Simulation summary

At the r2SCAN level, GaLaY2 [Pmm2] (remark: doubtful: it relaxed to a cell whose proportions differ from the given one's by over 8%) shows a ΔE_f of -0.24 eV atom⁻¹.